formula, symmetry, system, theory, remark, result
MgCdZnSe₃, Cm, "copper incorporated on the zinc sublattice, 1 in 6", HISS, -, theoretical widest gap near the Fermi level 1.479 eV; theoretical gap between filled and empty levels 1.117 eV; net spin moment of the cell 1 μB; largest spin moment on one atom 0.529 μB
Pb₂CdSnTe₄(110), P4mm, 15.8 Å film, DFT (LDA), doubtful: it includes the strain energy of another functional's geometry, surface energy 0.26 J/m²
MnPd5Bi, P4/mmm, "neutral Pd vacancy (12-fold site), 28-atom cell", DFT-PBEsol, -, mean outward shift of the defect site's first shell of neighbours -0.044 Å; largest shift of a host atom 0.075 Å
Cu2GeS3, Imm2, "(100) surface, 3.7 Å film", DFT-PBEsol, -, electron affinity 4.21 eV
Co2AlSi2, P-3m1, "As substituting for Al, 1 in 6", DFT-r2SCAN, -, substitution energy 1.45 eV
Ga₃AlPAs₃(11-20), P3m1, 9.9 Å film, AM05, -, ionization energy 5.12 eV
FeRh₂Pt, I-4m2, -, vdW-DF2, -, density of states within about 0.2 eV of the Fermi level 1.249 states/eV per atom; mean Fermi velocity 2.718 10⁵ m/s; spin polarisation near the Fermi level -1.77 %; largest spin moment on one atom 2.872 μB
TaNb₄VC₃, P3m1, -, HSE03, -, density of states within about 0.4 eV of the Fermi level 0.318 states/eV per atom